Computed values

delta′-Ti2N in I41/amd, Na substituting for Ti, 1 in 20
functional: r2SCAN+D3(BJ)+SOC
remark: doubtful: it includes the strain energy of another functional's geometry
substitution energy E_sub: 3.46 eV